V5WRh2 (space group Amm2)
functional: r2SCAN
mean V Bader volume: 10.6 Å3
mean W Bader volume: 18.7 Å3
mean Rh Bader volume: 18.6 Å3

ZrFeAs (space group Pnma)
functional: r2SCAN
mean Zr Bader volume: 14.5 Å3
mean Fe Bader volume: 13.3 Å3
mean As Bader volume: 20.3 Å3

Pb5Te4Se (space group I4/mmm)
functional: r2SCAN+rVV10
mean Pb Bader volume: 27.4 Å3
mean Te Bader volume: 40.0 Å3
mean Se Bader volume: 35.1 Å3

Y2FeB (space group R3m)
functional: r2SCAN+rVV10
mean Y Bader volume: 23.9 Å3
mean Fe Bader volume: 18.8 Å3
mean B Bader volume: 14.6 Å3

HgGa2Te2S2 (space group C2)
functional: r2SCAN+rVV10
mean Hg Bader volume: 27.0 Å3
mean Ga Bader volume: 15.1 Å3
mean Te Bader volume: 37.5 Å3
mean S Bader volume: 28.9 Å3

YNi2Ge2 (space group I4/mmm)
functional: r2SCAN
mean Y Bader volume: 15.2 Å3
mean Ni Bader volume: 14.0 Å3
mean Ge Bader volume: 18.2 Å3

MnFe3P2 (space group Pm)
functional: r2SCAN
mean Mn Bader volume: 9.7 Å3
mean Fe Bader volume: 10.0 Å3
mean P Bader volume: 14.2 Å3

Rb3Na3CdBr8 (space group R-3m)
functional: r2SCAN+rVV10
mean Rb Bader volume: 28.4 Å3
mean Na Bader volume: 9.8 Å3
mean Cd Bader volume: 17.4 Å3
mean Br Bader volume: 42.3 Å3

MnCo5 (space group Cmmm)
functional: r2SCAN
mean Mn Bader volume: 10.5 Å3
mean Co Bader volume: 11.5 Å3

ScCo2Al (space group Fm-3m)
functional: r2SCAN
mean Sc Bader volume: 9.4 Å3
mean Co Bader volume: 17.6 Å3
mean Al Bader volume: 8.0 Å3

La4YTe5 (space group I4/mmm)
functional: r2SCAN+rVV10
mean La Bader volume: 24.6 Å3
mean Y Bader volume: 18.3 Å3
mean Te Bader volume: 42.2 Å3

uranyl metaborate (space group C2/c)
functional: r2SCAN+rVV10
mean U Bader volume: 14.6 Å3
mean B Bader volume: 1.4 Å3
mean O Bader volume: 15.7 Å3

Fr4USe5 (space group I4)
functional: r2SCAN+rVV10
mean Fr Bader volume: 44.7 Å3
mean U Bader volume: 21.5 Å3
mean Se Bader volume: 42.3 Å3

Sr2CuGe2Si (space group Fmmm)
functional: r2SCAN
mean Sr Bader volume: 19.7 Å3
mean Cu Bader volume: 20.4 Å3
mean Ge Bader volume: 27.6 Å3
mean Si Bader volume: 25.8 Å3

La8CoNi2Rh (space group P2/m)
functional: r2SCAN
mean La Bader volume: 30.6 Å3
mean Co Bader volume: 27.8 Å3
mean Ni Bader volume: 30.6 Å3
mean Rh Bader volume: 35.4 Å3

Ca2YGa4 (space group Immm)
functional: r2SCAN
mean Ca Bader volume: 15.8 Å3
mean Y Bader volume: 17.7 Å3
mean Ga Bader volume: 29.3 Å3